First-principles data

With r2SCAN+rVV10, we obtain for triclinic BaAu2F12 [P1] a C44 of 5.7 GPa, a C55 of 7.1 GPa, a C66 of 9.7 GPa, a C14 of 0.4 GPa, a C15 of 0.2 GPa and a C16 of 0.3 GPa.
With r2SCAN+U, we obtain for monoclinic Mn3OF8 [Cc] an energy above the ground-state hull of 53 meV/atom and a calculated density of 3.90 g cm⁻³.
With r2SCAN+rVV10, we obtain for monoclinic C16H12FeN8 [C2/c] an electron DOS effective mass of 8.8 m₀, a conduction band effective density of states N_c at 300 K of 6.6e+20 cm^-3, an energy separation to the next conduction band of 0.00 eV, an effective mass of a hole (m*_h) of 12 m₀, a m_dh* of 14 m₀ and an effective density of states for holes at T = 300 K of 1.3e+21 cm^-3.
With r²SCAN, we obtain for orthorhombic La5Rh2Pt2 [Cmce] a mean La Bader volume of 22.6 Å3, a mean Rh Bader volume of 27.1 Å3 and a mean Pt Bader volume of 32.8 Å3.
With r²SCAN, we obtain for HfVP [Pnma] a real part of the dielectric function at 633 nm of 3.0 and an imaginary part of the dielectric function at 633 nm of 20.
With r2SCAN+rVV10, we obtain for rhombohedral CeInTe2 [R-3m] a number of electrons in occupied 5s states per Te atom of 1.7, a tellurium 5s band centre (filled states only, valence band top at zero) of -11.19 eV, a number of electrons in occupied 5p states per Te atom of 4.4 and a tellurium 5p band centre (filled states only, valence band top at zero) of -2.75 eV.
With r²SCAN, we obtain for tetragonal RaLaMgRuO6 [I-4] a mean atoms-in-molecules (AIM) charge on Ra of 1.61 e, a mean atoms-in-molecules (AIM) charge on La of 2.17 e, a mean atoms-in-molecules (AIM) charge on Mg of 1.76 e, a mean atoms-in-molecules (AIM) charge on Ru of 2.07 e and a mean atoms-in-molecules (AIM) charge on O of -1.27 e.
Calculations on tetragonal Cs2KGdF6 [I4/m] with r²SCAN yield a net magnetization of 0.38 T.